First-principles data

According to DFT-LDA, CdMnTe$_2$ [P$\bar{3}$m1, no. 164] (uniaxial strain ∥ [0001]: -3%, transverse dimensions constant) (remark: doubtful) has a strain energy E$_s$ of 4.654 meV atom⁻¹. According to DFT (PBEsol), Na$_2$La$_2$Ti$_3$O$_{10}$ [I4/mmm, no. 139] (remark: doubtful) has a reciprocal of the direction-averaged inverse hole effective mass of 1.651 m_e. At the rigid-ion Morse (force field) level, Mg5ZnO6 [C2/m] (+0.75% biaxial strain in the (010) plane) shows a strain energy E$_s$ of 1.151 meV atom⁻¹ and a mean in-plane stress (negative in compression) of 2.550 GPa. At the r2SCAN meta-GGA level, Ag$_2$SeBr$_6$ [Fm$\bar{3}$m, no. 225] shows a mean atomic volume of 28.4 Å^3/atom.